Simulation summary

formula  space group  system  method  enthalpy relative to the P3m1 structure [meV/atom]
orthorhombic MoRe  Cmmm  external pressure of 16 GPa  PET-OMat-S (machine-learned potential)  -108.5
cubic Y2CdSe4  Fd-3m  external pressure of 1.5 GPa  DFT-PBEsol  -385.8